Computed values

| compound | theory | radiative lifetime τ_rad [ns] |
|---|---|---|
| hexagonal boron nitride strained by (0%, +1%) with C replacing the B atoms at (-1,0), (0,0), (1,0), (1,1) and the N atoms at (-1,-1), (0,-1), (1,0) and with Be replacing the B atom at (0,1) | r2SCAN ΔSCF energy and orbital transition dipole, with a fixed refractive index | 1.51 |
| NV⁻ defect in diamond strained by (−0.3, −0.3, +1)% | ΔSCF r2SCAN with transition dipole from the orbitals | 17.4 |